DFT results

According to RPBE at r2SCAN's lattice, a substitutional S dopant adjacent to a substitutional Bi dopant in Si (elemental silicon) (0 charge state, slightly distorted from C3v to Cs) has a mean distance from S to 3 Si neighbours (for the defect's S, 64-site cell, one k-point) of 2.326 Å.